Computed values

With LAK on r2SCAN geometries, we obtain for an O atom (bonded to 1 In and 2 Ga; to 1 In and 3 Ga without the defect; 2.50 Å from the defect) at interstitial H (charge -1; as H on metal; nearest metals Ga at 1.5 Å, Ga at 1.9 Å, Ga at 3.1 Å, Ga at 3.6 Å and In at 3.8 Å) in non-crystalline In–Ga–Zn oxide with [In]:[Ga]:[Zn] = 2:3:1 (remark: such values missed their lab check; a learned potential made the glass; usually not the lowest form at this charge; includes a lasting rearrangement of the glass) a ¹⁷O QCC (C_Q) of 2.44 MHz. With r2SCAN+rVV10, we obtain for a wurtzite Al$_{0.67}$Sc$_{0.33}$N(0001) capacitor with short-circuited Mo(110) electrodes (8 cation planes thick, ordered alloy with zigzag chains of the rarer cation, bcc Mo strained to fit the film, abrupt single-domain model, with 1 N added for each outermost cation at its top interface, polarized toward the top interface, at the interface that the polarization points toward) (remark: not checked against measurements) an interfacial separation (outermost film cations to first electrode plane) of 3.13 Å, an intralayer buckling of the electrode's 1st layer of 0.33 Å, a Bader charge summed over the near half of the electrode, per interface area of 9.47 e/nm², an average net Bader charge of the outermost N in the film of -1.80 e and a height of the film's outermost N atom relative to its last cation plane of 2.36 Å. Calculations on a C atom (bonded to 2 H, C and S) of intact adsorbed EtSH on fluorinated (-111) facet of m-HfO$_2$ (θ_F = 18.3 nm⁻²) (coverage 0.76 per nm²) with r2SCAN+rVV10 (remark: the surface is metastable, as it has a lower form; a bond of the surface opens) yield a d(C–H) of 1.09 Å, a C-C bond distance of 1.52 Å, a d(C–S) of 1.83 Å and a height relative to the topmost heavy atom of the surface before adsorption of 1.3 Å. Calculations on a shorted capacitor of wurtzite Zn0.67Mg0.33O (0001) between Al(111) electrodes (8 cation planes thick, ordered alloy with zigzag chains of the rarer cation, fcc Al strained to fit the film, single domain, at the interface that the polarization points away from) with r2SCAN+rVV10 (remark: not checked against measurements; an electrode reconstructed; an interface reacted) yield an area-normalised count of contacts from film oxygen to electrode aluminum of 33.0 per nm², a minimum distance between O in the film and Al in the electrode of 1.80 Å, a mean contact distance between the film's oxygen and the electrode's aluminum atoms of 1.83 Å, an area-normalised count of contacts from film zinc to electrode aluminum of 14.7 per nm², a minimum distance between Zn in the film and Al in the electrode of 2.56 Å and a mean contact distance between the film's zinc and the electrode's aluminum atoms of 2.68 Å. Calculations on a copper vacancy in C16 Al$_2$Cu with DFT-r2SCAN (remark: not checked against measurements) yield an algebraically smallest eigenvalue of P$_{ij}$, the elastic dipole tensor (positive if the crystal expands) of -4.7 eV, a P$_2$, elastic dipole tensor eigenvalue with P$_1$ ≤ P$_2$ ≤ P$_3$ (positive for expansion) of -3.9 eV and a largest principal value of the elastic dipole tensor (positive for lattice expansion) of -3.9 eV. Calculations on the gas-phase reaction Co(iPr-amd)2 → Co(iPr-amd)(CH3) + CH3CH(CH3)NCNCH(CH3)CH3 (iPr-amd: N,N'-diisopropylacetamidinate) with ωB97M-V//PBE0-D3(BJ) (remark: not checked against measurements) yield a ΔH$_{rxn}$ at 298 K of 242.6 kJ/mol. Calculations on an In atom (bonded to 3 C, and to O of the surface) of intact adsorbed InMe3 on SiO$_2$ (amorphous, 4.1 surface OH per nm²) (coverage 0.69 per nm²) with r2SCAN ΔSCF on r2SCAN+rVV10 geometries (remark: not checked against measurements; one small patch, and a learned potential made the glass; the surface is metastable, as it has a lower form) yield an In 3d5/2 CLS w.r.t. In bound to 3 C in gaseous Me3In of -0.81 eV, an initial-state part of the In 3d5/2 shift (relative to In bonded to 3 C in gaseous InMe3) of -0.08 eV and a final-state (screening) part of the In 3d5/2 shift (relative to In bonded to 3 C in gaseous InMe3) of -0.73 eV. With DFT-r2SCAN, we obtain for an O atom (bonded to 2 In and 2 Zn; 3.39 Å from the defect) at an O vacancy (charge 0; the missing O was bonded to 3 In; nearest metals In at 1.8 Å, In at 1.9 Å, In at 2.7 Å, Zn at 3.0 Å and Zn at 3.3 Å) in amorphous In-Zn-O with In:Zn = 1:1 (remark: such values missed their lab check; a learned potential made the glass) a ¹⁷O QCC (C_Q) of -2.76 MHz and an EFG asymmetry parameter η of 0.61. With DFT-r2SCAN, we obtain for an O atom (bonded to 2 In and 1 Zn; 3.52 Å from the defect) at an O vacancy holding two H (charge 0; as two H on metals; the missing O was bonded to 2 In and 2 Zn; nearest metals Zn at 1.9 Å, In at 2.1 Å, In at 2.2 Å, Zn at 3.0 Å and Zn at 3.3 Å) in amorphous In-Zn-O with In:Zn = 1:2 (remark: such values missed their lab check; a learned potential made the glass) a ¹⁷O QCC (C_Q) of 4.19 MHz and an EFG asymmetry parameter η of 0.18. With harmonic transition-state theory on RPBE//rev-vdW-DF2, we obtain for Co(CH$_2$CHCH$_2$)(a) → Co(CH$_2$CHCH)(a) + H(a) on the Co(0001) facet a lg(k$_{fwd}$/s⁻¹) at 200 °C of 7.0, a lg(k$_{fwd}$/s⁻¹) at 300 °C of 8.1, a lg(k$_{fwd}$/s⁻¹) at 400 °C of 8.9 and a log10 k$_b$ (s⁻¹ per site, unit coverages) at 300 °C of 8.7. With RPBE//r2SCAN+rVV10, we obtain for the reaction In(dmae)2* + Hdmae(g) → In(dmae)3* + H* (on O) (dmae = 2-dimethylaminoethoxide) at a top In atom (originally bonded to 5 O) on (111)-oriented bixbyite In$_2$O$_3$ with a clean surface (1.78 nm² cell) (remark: not checked against measurements; a state may be metastable; crowded by its periodic images; the last uptake includes an O atom's return to its site) a ligand-uptake reaction energy of 1.11 eV. With HISS, we obtain for O vacancy close to the GaN(0001)/Al$_2$O$_3$ interface (2.7 Å into the amorphous Al2O3 from interface 1, the Ga face, (0001), of GaN against Al2O3, at a site bonded to 3 Al) (remark: one site in one model; shallow levels aren't counted; includes a wider rearrangement of the stack; a nearby site is lower; a lower state of another sort isn't counted; a lower structure may be missing) a q(E$_F$ = E$_{VBM}$), GaN of 2 e and a stable charge state at the CBM of GaN of 0.00 e. With DFT-r2SCAN, we obtain for an O atom (neighbours Ga at 1.96 Å (which has 4 O), Zn at 2.04 Å (4 O), Zn at 2.05 Å (4 O), In at 2.12 Å (5 O); 2.32 Å from the defect) at an O vacancy (charge +2; the missing O was bonded to 2 In and 1 Zn; nearest metals Zn at 2.0 Å, In at 2.5 Å, In at 2.6 Å, Zn at 2.8 Å and Zn at 3.0 Å) in non-crystalline InGaZnO$_4$ formed by cooling at 270 kelvin per picosecond (remark: such values missed their lab check; a learned potential made the glass; includes a lasting rearrangement of the glass) a ¹⁷O QCC (C_Q) of -2.13 MHz and an EFG asymmetry parameter η of 0.46. With ωB97M-V/SMD//B3LYP-D4, we obtain for Al–O bond cleavage in Al(OH)$_2$(H$_2$O)-OAl(OH)$_2$(H$_2$O) (Al$_2$O$_3$ cluster model) by HO$_2$⁻ in aqueous solution with the anion's O–O bond left intact (3 further explicit waters, etchant at 1 mol/L, a path on which the metal first binds the new group) (remark: this method missed its lab check; includes the metal's uptake of water; the metal may hold too few waters; forms with a further bridge, which can be much lower, were left out) a ΔG of the reactant complex vs. separated reactants (25 °C) of -59.7 kJ/mol, a free energy of intermediate 1 (bond not yet cleaved, new ligand other than water bound to the metal) at 25 °C with respect to the separated reactants of -21.6 kJ/mol, a Gibbs free energy of the second intermediate (bond intact, new non-water ligand on the metal) relative to the separated reactants at 25 °C of -43.1 kJ/mol, a free energy of the third transition state (3 hydrogen transfers) relative to the isolated reactants at 25 °C of -17.8 kJ/mol, a Gibbs free energy at 25 °C of the 3rd intermediate (bond uncleaved, newly coordinated non-aqua ligand on the metal) minus that of the isolated reactants of -57.8 kJ/mol and a relative Gibbs energy of TS4 (Al-O bond breaking, 25 °C, separated reactants set to zero) of -10.6 kJ/mol. Calculations on wz-AlN with Zr and compensating vacancies on 6.25% and 2.08% of the cation lattice sites, respectively (stress-free, one quasi-random Al44Zr3N48 cell, lowest unconstrained path found for polarization reversal in 48 formula units) with HSE06 on r2SCAN+rVV10 geometries (remark: not checked against measurements) yield a ferroelectric switching barrier of 76.9 meV per formula unit. With r2SCAN-D4/SMD//B3LYP-D4, we obtain for Si-O hydrolysis in Si(NHSiH$_3$)(OSiH$_3$)(OH)-OSiH$_3$ (SiON cluster model, aqueous, H$_3$PO$_4$-assisted) (3 further explicit waters, etchant at 1 mol/L, associative path) (remark: this method missed its lab check; the change with temperature is unreliable) a lg(k/s⁻¹) per bond from Eyring theory at 80 °C and c(etchant) = 1 mol/L of -0.3 and a lg(k/s⁻¹) per bond from Eyring theory at 160 °C and c(etchant) = 1 mol/L of 0.1. Calculations on the reaction MoOCl4* → MoOCl3* + Cl* on Mo/N-terminated β-Mo2N(001) with optB88-vdW//rev-vdW-DF2 (remark: this method puts whole depositions too far uphill) yield an energy of reaction with all species adsorbed separately of -0.96 eV. Calculations on the reaction Si2H6 → SiH2(SiH3)* + H* (opening one of the surface's Si-Si bonds) on Si(100)-(2×1):H with one H per dimer atom (1.18 nm² cell) with optB88-vdW//r2SCAN+rVV10 (remark: not checked against measurements) yield a final-state energy with products adsorbed, relative to reactants at infinite separation of -0.50 eV. With DFT-PBEsol, we obtain for Zn$_{0.67}$Mg$_{0.33}$O (wurtzite, [V_O] = 6.25% of O sites, uncompensated) (stress-free, one quasi-random Zn32Mg16O45 cell, single domain) (remark: not checked against measurements) a second-order elastic constant C11 of 186 GPa, a second-order elastic constant C12 of 101 GPa, a second-order elastic constant C13 of 89 GPa, a second-order elastic constant C33 of 169 GPa and a second-order elastic constant C44 of 43 GPa. Calculations on the second intermediate in the aqueous cleavage of the Ge-O bond of Ge(OH)3-OGeH3 (a cluster model of GeO2) by H2O2 (keeping its O-O bond) (3 further explicit waters, etchant at 1 mol/L, associative path; at this point: adduct) with ωB97M-V/SMD//B3LYP-D4 yield a WBI(Ge–O_leaving) of 0.57, an intrinsic atomic orbital (IAO) charge on the Ge center of 1.71 e and a leaving O atom charge (IAO) of -0.89 e. Calculations on cobalt at the carbon position in 3C-SiC (F-43m, #216) (charge +1, Co relaxed off the site, like an interstitial beside a vacancy, no free-carrier scattering) with PBEsol (partly with r2SCAN force constants) + T-matrix and Boltzmann transport (remark: the same calculation in r2SCAN missed its lab check on dopants that give free carriers; the defect's scattering is probably a little low; may not be converged in the phonon mesh; rough, as it's largely extrapolated to long waves; from a small supercell, whose images affect the defect strongly; rough, as a distortion around the defect is nearly unstable) yield a κ$_{ph}$ (T = 300 K, n$_{def}$ = 1 × 10²¹ cm⁻³) of 32.1 W/m·K. Calculations on Ni diffusion along the Σ5 (310)[001] symmetric tilt grain boundary in fcc Cu with DFT-PBEsol (remark: the same calculation in r2SCAN missed its lab check) yield a Q along [001] (formation + migration) of 0.76 eV, a Q along [1-30] (formation + migration) of 1.22 eV, an activation energy in the easiest direction minus the bulk value of -1.62 eV and a difference between grain-boundary and bulk activation energies plus segregation energy (lowest-barrier direction) of -1.62 eV. With CCSD(T)//ωB97X-D3(BJ), we obtain for the gas-phase dissociative ionization e⁻ + NbF2Cl2 → NbFCl2⁺ + F + 2 e⁻ (remark: not checked against measurements) a thermodynamic threshold (T = 0 K) of 13.74 eV. With rev-vdW-DF2//r2SCAN+rVV10, we obtain for the reaction [C5H7O2]* + Mo(cht)(CO)3 → [C5H7O2]Mo(cht)(CO)2* + CO (Mo(cht)(CO)3 = tricarbonyl(cycloheptatriene)molybdenum) at a full inhibitor layer of acetylacetone (enol) (bound by Hacac + OH* → C5H7O2* + H2O; 3.6 per nm²) on a-Al$_2$O$_3$ with an OH site density of 7.2 sites/nm² (1.11 nm² cell) (remark: not checked against measurements; one patch of a glass that a learned potential made; the separated products may be too high; the slab has a lower form) a reaction energy including product desorption, relative to the separated reactants of 1.49 eV.